CoNi2Si3 in P4/mmm / SevenNet-0 (machine-learned potential) (remark: doubtful: it relaxed to a cell whose proportions differ from the given one's by over 8%) / formation enthalpy -0.37 eV per atom
SnSeTe in I212121 / RPA@r²SCAN / formation enthalpy -0.24 eV per atom
MgZnMo2N4 in P-3m1 / AM05 / formation enthalpy -0.85 eV per atom
In3CuAl3Ge2 in P-62m / r²SCAN+rVV10 (remark: doubtful: it includes the strain energy of another functional's geometry) / formation enthalpy 0.08 eV per atom